DFT results

r2SCAN meta-GGA predicts that an O atom (bonded to 1 In, 1 Ga and 1 Zn; 3.79 Å from the defect) at an O vacancy holding two H (charge +2; as one H on metal and a hydroxyl; the missing O was bonded to 1 In, 1 Ga and 1 Zn; nearest metals In at 2.0 Å, Ga at 2.0 Å, Zn at 2.5 Å, Zn at 2.9 Å and Ga at 2.9 Å) in a-InGaZnO$_{4}$ cooled at a rate of 3 × 10¹² K/s (remark: such values missed their lab check; a learned potential made the glass) has an oxygen-17 quadrupolar coupling C_Q of 3.34 MHz and an asymmetry parameter η of the electric field gradient tensor of 0.29.